Calculated properties

| Crystal | System | Functional | Remark | Result |
|---|---|---|---|---|
| Si(100)-(2×1), with one Cl on each dimer atom | one impact of a neutral 75 eV Ar atom, incident along the normal, aimed at a point 0.1 Å from the highest atom, which is Cl, on a line that passes 0.10 Å from Cl 1.9 Å above the top and 0.67 Å from Si at the top, slab at 0 K, depths below the host's highest atom, negative above it | r2SCAN molecular dynamics | one trajectory, not a mean | total kinetic energy of the slab atoms after 37.2 fs 64.53 eV; total kinetic energy of the slab atoms after 69.6 fs 46.05 eV; total kinetic energy of the slab atoms after 152.2 fs 17.91 eV; total kinetic energy of the slab atoms after 236.2 fs 13.30 eV; total kinetic energy of the slab atoms after 278.2 fs 15.15 eV; total kinetic energy of the slab atoms after 362.2 fs 14.83 eV |
| rearranged form of amorphous Al2O3 with F | one impact of a neutral 25 eV Ar atom, incident along the normal, on a line that passes 0.41 Å from Al 1.6 Å below the top and 1.94 Å from O 0.8 Å below the top, slab at 0 K, depths below the host's highest atom, negative above it | r2SCAN molecular dynamics | one trajectory, not a mean; a learned potential made the glass | total kinetic energy of the slab atoms after 240.5 fs 7.23 eV |
| adsorbate-free buckled-dimer Ge(100)-p(2×2) surface | one impact of a neutral 25 eV Ar atom, incident along the normal, on a line that passes 1.00 Å from Ge 1.6 Å below the top and 1.57 Å from Ge 3.0 Å below the top, slab at 0 K, depths below the host's highest atom, negative above it | r2SCAN molecular dynamics | one trajectory, not a mean | total kinetic energy of the slab atoms after 510.6 fs 6.36 eV |
| hydroxylated m-HfO$_{2}$($\bar{1}$11) (terminal OH 2.3 nm⁻², bridging OH 2.3 nm⁻²) | one impact of a neutral 50 eV Ar atom, incident along the normal, aimed at a point 0.1 Å from the highest Hf atom, on a line that passes 1.78 Å from O 0.7 Å below the top and 0.10 Å from Hf 1.7 Å below the top, slab at 0 K, depths below the host's highest atom, negative above it | r2SCAN molecular dynamics | the pseudopotentials make the closest collision's repulsion too high; the total energy wasn't well conserved; one trajectory, not a mean | total kinetic energy of the slab atoms after 0.8 fs 0.00 eV; total kinetic energy of the slab atoms after 5 fs 0.00 eV; total kinetic energy of the slab atoms after 9.2 fs 0.00 eV; total kinetic energy of the slab atoms after 13.4 fs 0.03 eV; total kinetic energy of the slab atoms after 17.6 fs 0.36 eV; total kinetic energy of the slab atoms after 23.1 fs 8.89 eV |
| adsorbate-free Si$_{0.5}$Ge$_{0.5}$(100) with p(2×2) dimer buckling | one impact of a neutral 50 eV Ar atom, incident at 30° from the normal, on a line that passes 1.60 Å from Ge 1.5 Å below the top and 0.75 Å from Ge 2.9 Å below the top, slab at 0 K, depths below the host's highest atom, negative above it | r2SCAN molecular dynamics | one trajectory, not a mean | total kinetic energy of the slab atoms after 166.2 fs 5.24 eV; total kinetic energy of the slab atoms after 502.2 fs 4.54 eV |
| monolayer of WSe2 | one impact of a neutral 25 eV Ar atom, incident along the normal, on a line that passes 1.12 Å from Se at the top and 1.16 Å from W 1.7 Å below the top, slab at 0 K, depths below the host's highest atom, negative above it | r2SCAN molecular dynamics | one trajectory, not a mean | total kinetic energy of the slab atoms after 59.8 fs 9.71 eV; total kinetic energy of the slab atoms after 75 fs 10.38 eV; total kinetic energy of the slab atoms after 88.1 fs 8.98 eV; total kinetic energy of the slab atoms after 112.3 fs 6.44 eV; total kinetic energy of the slab atoms after 124.1 fs 5.94 eV; total kinetic energy of the slab atoms after 165.2 fs 7.05 eV |
| F/SiO$_{2}$(101) (α-cristobalite, F coverage 4.9 nm⁻²) | one impact of a neutral 50 eV Ar atom, incident along the normal, aimed at a point 0.1 Å from the highest Si atom, on a line that passes 0.72 Å from F 1.3 Å above the top and 0.10 Å from Si 0.1 Å below the top, slab at 0 K, depths below the host's highest atom, negative above it | r2SCAN molecular dynamics | one trajectory, not a mean | total kinetic energy of the slab atoms after 0.8 fs 0.00 eV; total kinetic energy of the slab atoms after 5 fs 0.00 eV; total kinetic energy of the slab atoms after 9.2 fs 0.03 eV; total kinetic energy of the slab atoms after 13.5 fs 1.68 eV; total kinetic energy of the slab atoms after 16.1 fs 7.68 eV; total kinetic energy of the slab atoms after 19.2 fs 18.45 eV |
| β-Si$_{3}$N$_{4}$(0001) with surface densities of 6.0 nm⁻² for OH and 6.0 nm⁻² for NH | one impact of a neutral 25 eV Ar atom, incident along the normal, on a line that passes 1.51 Å from H 1.1 Å above the top and 0.44 Å from H 0.5 Å above the top, slab at 0 K, depths below the host's highest atom, negative above it | r2SCAN molecular dynamics | one trajectory, not a mean | total kinetic energy of the slab atoms after 1.2 fs 0.00 eV; total kinetic energy of the slab atoms after 7.1 fs 0.00 eV; total kinetic energy of the slab atoms after 13 fs 0.02 eV; total kinetic energy of the slab atoms after 19 fs 0.79 eV; total kinetic energy of the slab atoms after 24.9 fs 4.35 eV; total kinetic energy of the slab atoms after 26.6 fs 5.83 eV |
| uncovered Mo(110) substrate | one impact of a neutral 35 eV Ar atom, incident along the normal, aimed at a point 0.1 Å from the middle of the widest gap between the top atoms, on a line that passes 1.56 Å from Mo at the top and 1.72 Å from Mo at the top, slab at 0 K, depths below the host's highest atom, negative above it | r2SCAN molecular dynamics | one trajectory, not a mean | total kinetic energy of the slab atoms after 201.9 fs 11.85 eV; total kinetic energy of the slab atoms after 413.6 fs 7.07 eV |
| GaN(0001) with θ(Cl) = 3/4 ML, 1 ML being one per top Ga | one impact of a neutral 25 eV Ar atom, incident along the normal, on a line that passes 1.42 Å from Cl 1.8 Å above the top and 0.16 Å from Ga 0.1 Å below the top, slab at 0 K, depths below the host's highest atom, negative above it | r2SCAN molecular dynamics | one trajectory, not a mean | total kinetic energy of the slab atoms after 42.8 fs 6.63 eV; total kinetic energy of the slab atoms after 49.3 fs 9.13 eV; total kinetic energy of the slab atoms after 81.9 fs 9.27 eV; total kinetic energy of the slab atoms after 118.4 fs 7.17 eV; total kinetic energy of the slab atoms after 152.1 fs 9.68 eV; total kinetic energy of the slab atoms after 185.8 fs 11.04 eV |
| uncovered W(110) substrate | one impact of a neutral 35 eV Ar atom, incident along the normal, aimed at a point 0.1 Å from the middle of the widest gap between the top atoms, on a line that passes 1.57 Å from W at the top and 1.73 Å from W at the top, slab at 0 K, depths below the host's highest atom, negative above it | r2SCAN molecular dynamics | one trajectory, not a mean | total kinetic energy of the slab atoms after 1 fs 0.00 eV; total kinetic energy of the slab atoms after 6 fs 0.00 eV; total kinetic energy of the slab atoms after 11 fs 0.00 eV; total kinetic energy of the slab atoms after 16.1 fs 0.00 eV; total kinetic energy of the slab atoms after 21.3 fs 0.03 eV; total kinetic energy of the slab atoms after 27.2 fs 0.58 eV |
| uncovered Cu(111) substrate | one impact of a neutral 50 eV Ar atom, incident at 30° from the normal, on a line that passes 0.53 Å from Cu at the top and 1.92 Å from Cu at the top, slab at 0 K, depths below the host's highest atom, negative above it | r2SCAN molecular dynamics | one trajectory, not a mean | total kinetic energy of the slab atoms after 149.7 fs 10.11 eV; total kinetic energy of the slab atoms after 526.4 fs 5.09 eV |
| ML MoS$_{2}$ | one impact of a neutral 25 eV F atom, incident along the normal, on a line that passes 1.44 Å from S at the top and 1.89 Å from S at the top, slab at 0 K, depths below the host's highest atom, negative above it | r2SCAN molecular dynamics | one trajectory, not a mean | total kinetic energy of the slab atoms after 0.6 fs 0.00 eV; total kinetic energy of the slab atoms after 4.5 fs 0.00 eV; total kinetic energy of the slab atoms after 8.4 fs 0.00 eV; total kinetic energy of the slab atoms after 12.3 fs 0.01 eV; total kinetic energy of the slab atoms after 16.3 fs 0.09 eV; total kinetic energy of the slab atoms after 20.8 fs 1.00 eV |